At the DFT-HSE06 level, the (110) surface of W-Pt-Pd compound W2PtPd3 (Pmm2, no. 25) (thickness t = 9.0 Å) shows a calculated band gap of 0.0 eV.
According to DFT-HSE06, VWFe2 (P4/mmm) has a calculated band gap of 0.0 eV.
At the DFT-r2SCAN level, the Ti-Au-Zn-Al compound TiAuZnAl (P2/m, no. 10) shows a calculated band gap of 0.0 eV.
According to vdW-DF-cx, the As2Ga3In2Sb3 (100) surface (Imm2, no. 44) (thickness t = 8.6 Å) has a calculated band gap of 0.5 eV.
At the DFT-PBEsol level, the (11-20) surface of tantalum tungsten nitride (TaW3N4) (P-6m2, no. 187) (thickness t = 7.2 Å) shows a calculated band gap of 0.0 eV.
At the HISS level, a thin (001)-oriented layer of Y-Al compound YAl (ca. 11 Å thick) shows a calculated band gap of 0.0 eV.
At the DFT-HSE06 level, Al5AsSe4 (Immm, no. 71) shows a calculated band gap of 0.0 eV.
At the PBEsol+D3 level, the (001) surface of Ca5Se4Te (I4/m) (11.9 Å film) shows a calculated band gap of 2.2 eV.
According to HSEsol, the (100) surface of Hf-Zr-Mo compound HfZrMo (I4mm, no. 107) (thickness t = 5.0 Å) has a calculated band gap of 0.0 eV.
At the DFT-HSE06 level, the BrN3Pb (010) surface (Pnma, no. 62) (thickness t = 4.2 Å) shows a calculated band gap of 3.9 eV.
According to r2SCAN+rVV10, the (0001) surface of PtNi2Cu3 (R-3m) (12.5 Å film) has a calculated band gap of 0.0 eV.
According to rev-vdW-DF2, a sheet of CrClBr2 (C2/m) (1 layer) has a calculated band gap of 1.6 eV.
According to DFT-HSE06, the (101) surface of La-Pd-In compound LaPd4In2 (I4/mmm, no. 139) (thickness t = 13.1 Å) has a calculated band gap of 0.0 eV.
At the DFT-HSE06 level, Ge2I6Sr (C2/m, no. 12) shows a calculated band gap of 2.9 eV.
According to HISS, CaClCs2I3 (Immm, no. 71) has a calculated band gap of 5.5 eV.
According to DFT (LDA), the (110) surface of sodium thallium aluminum fluoride (NaTl2AlF6) (Fm-3m, no. 225) (thickness t = 5.9 Å) has a calculated band gap of 4.2 eV.